formula & symmetry & theory & energy difference E(lowest other structure found) − E(crystal) with both relaxed by an ML potential instead of DFT [meV/atom] \\
\hline
Tb2Ni3Be3 & Amm2 & a learned potential & -9 \\